formula; space group; case; functional; remark; result
beta-SiC; -; nearest-neighbor C_Si–B_Si pair, 3C polytype, charge 0, spin 1/2, about Cs symmetry, nucleus: C with 4 Si at 1.88 to 1.89 Å, 2.94 Å from the atom with the most spin, mean of 2 alike; r2SCAN on HSE06 geometries; in a test radical the isotropic part was over 25% off the all-electron value; "isotropic ¹³C hyperfine coupling constant 16.7 MHz; b(¹³C) (where A∥ = a + 2b) 4.29 MHz"
C; Fd-3m; nearest-neighbor V_C–Sn_C pair, charge 0, spin 1, about D3d symmetry, nucleus: C with 4 C at 1.51 to 1.55 Å, 1.51 Å from the atom with the most spin, mean of 6 alike; DD-PBE0 on HSE06 geometries; -; "isotropic ¹³C hyperfine coupling constant -4.45 MHz; b(¹³C) (where A∥ = a + 2b) 0.44 MHz; spin-up minus spin-down electron count in the atom's Voronoi cell 0.000 electrons"